Computed values

Crystal  Symmetry  Case  Theory  Remark  Result
CsAgCdO2 (cesium silver cadmium oxide)  C2/m  -  HSE06  -  calculated smallest direct gap 2.523 eV
intermetallic Ti6Mn4FeRu  I4/mmm  -  PET-OMat-S (machine-learned potential)  -  transverse speed of sound in a polycrystal 3.123 km/s; elastic Debye temperature 437.9 K
Au5AgSi  P4/mmm  -  PBEsol+D3(BJ)  doubtful: it includes the strain energy of another functional's geometry  energy of formation -0.03 eV/atom
ZnInGaZrN4  Pm  -  optB88-vdW  -  energy of formation -0.64 eV/atom
In3AlBi4  P-4m2  on the lattice of In3AlSb4  r2SCAN+D4+SOC  -  calculated band gap 0.00 eV
MgCdSnS3  P3m1  +1% biaxial strain in the (11-20) plane, other dimensions held  HSE06  -  calculated band gap 1.28 eV
YNi2Ge  R-3m  -  BLYP  -  volume 17.6 Å³/atom
CaSn2O5  C2/c  -  PBEsol  without LO-TO splitting  top optical phonon 757 cm-1